formula & case & method & remark & isotropic hyperfine parameter a(⁶⁹Ga) [MHz] & dipolar hyperfine coupling T(⁶⁹Ga) (A∥ = A$_{iso}$ + 2T) [MHz] \\
\hline
wurtzite gallium nitride & Re substituting for Ga ($\mathrm{Re_{Ga}}$), charge +1, spin 1/2, about Cs symmetry, nucleus: Ga with 4 N at 1.93 to 1.98 Å, 3.25 Å from the atom with the most spin, mean of 2 alike & PBEsol on HSE06 geometries & the isotropic part lacks core polarization & -14.9 & -0.55 \\
beta-gallium oxide & technetium-on-gallium substitution, charge +1, spin 3/2, on the Ga site with 6 O at a mean 2.00 Å, about Cs symmetry, nucleus: Ga with 4 O at 1.82 to 1.86 Å, 3.38 Å from the atom with the most spin, mean of 2 alike, the higher in isotropic coupling's size of 2 such & DD-PBE0 on HSE06 geometries & the isotropic part lacks core polarization & 16.4 & 1.25 \\